First-principles data

Q: What does HSE06 on r2SCAN geometries give for an O atom (bonded to 1 In, 1 Ga and 2 Zn; 3.65 Å from the defect) at interstitial H (charge +1; as a hydroxyl; nearest metals Ga at 2.5 Å, Ga at 2.6 Å, In at 2.6 Å, In at 2.7 Å and In at 2.7 Å) in a-InGaZnO4 (cooling rate 3 K/ps) (remark: such values missed their lab check; a learned potential made the glass)?
A: The ¹⁷O NMR quadrupolar coupling parameter C_Q is -2.59 MHz.

Task: estimate the LAK on r2SCAN geometries result for an O atom (bonded to 1 In, 1 Ga and 1 Zn; 3.38 Å from the defect) at an O vacancy holding one H (charge +1; as H on metal; the missing O was bonded to 3 In and 1 Zn; nearest metals Zn at 1.9 Å, In at 2.1 Å, In at 2.5 Å, In at 2.6 Å and Zn at 3.5 Å) in amorphous In-Ga-Zn oxide (In:Ga:Zn = 2:1:1) (remark: such values missed their lab check; a learned potential made the glass).
Answer: ¹⁷O NMR quadrupolar coupling parameter C_Q 5.07 MHz

Task: estimate the LAK on r2SCAN geometries result for an O atom (bonded to 3 In and 1 Zn; 3.63 Å from the defect) at an O vacancy holding one H (charge +1; as H on metal; the missing O was bonded to 1 In and 3 Zn; nearest metals Zn at 2.0 Å, In at 2.1 Å, Zn at 2.4 Å, Zn at 2.5 Å and Zn at 3.4 Å) in amorphous oxide with a metal composition of In:Ga:Zn = 3:1:2 (remark: such values missed their lab check; a learned potential made the glass).
Answer: ¹⁷O NMR quadrupolar coupling parameter C_Q 1.14 MHz

Task: estimate the r2SCAN result for an O atom (bonded to 3 Ga; 2.63 Å from the defect) at interstitial H (charge -1; as a hydroxyl; nearest metals Zn at 2.4 Å, In at 2.7 Å, Ga at 2.7 Å, Zn at 2.7 Å and In at 2.8 Å) in amorphous oxide with a metal composition of In:Ga:Zn = 1:3:2 (remark: such values missed their lab check; a learned potential made the glass; metals trap two of the electrons, and in HSE06 such forms are almost never as stable as charge +1; includes a lasting rearrangement of the glass).
Answer: ¹⁷O NMR quadrupolar coupling parameter C_Q 5.54 MHz and quadrupole asymmetry parameter η 0.16

Q: What does r2SCAN give for an O atom (bonded to 4 In; 3.92 Å from the defect) at interstitial H (charge -1; as H on metal; nearest metals In at 1.8 Å, In at 1.8 Å, In at 3.2 Å, In at 3.3 Å and In at 3.5 Å) in amorphous oxide with a metal composition of In:Ga:Zn = 10:1:1 (remark: such values missed their lab check; a learned potential made the glass; usually not the lowest form at this charge; includes a lasting rearrangement of the glass)?
A: The ¹⁷O NMR quadrupolar coupling parameter C_Q is 3.08 MHz and the quadrupole asymmetry parameter η is 0.74.

Q: What does LAK on r2SCAN geometries give for an O atom (bonded to 2 In and 2 Zn; 3.37 Å from the defect) at an O vacancy (charge +2; the missing O was bonded to 1 Ga and 2 Zn; nearest metals Zn at 2.0 Å, Ga at 2.1 Å, Zn at 2.3 Å, In at 3.5 Å and Ga at 3.6 Å) in amorphous In-Ga-Zn oxide (In:Ga:Zn = 4:2:3) (remark: such values missed their lab check; a learned potential made the glass)?
A: The ¹⁷O NMR quadrupolar coupling parameter C_Q is -2.22 MHz.

Q: What does r2SCAN give for an O atom (bonded to 3 In and 1 Zn; 2.26 Å from the defect) at an O vacancy holding one H (charge -1; as H on metal; the missing O was bonded to 3 In and 1 Ga; nearest metals Ga at 1.6 Å, In at 2.2 Å, In at 2.4 Å, In at 2.5 Å and Ga at 3.4 Å) in amorphous oxide with a metal composition of In:Ga:Zn = 2:1:2 (remark: such values missed their lab check; a learned potential made the glass; it may ionize in a larger cell; metals trap two of the electrons, and in HSE06 such forms are almost never as stable as charge +1; includes a lasting rearrangement of the glass)?
A: The ¹⁷O NMR quadrupolar coupling parameter C_Q is 3.11 MHz and the quadrupole asymmetry parameter η is 0.22.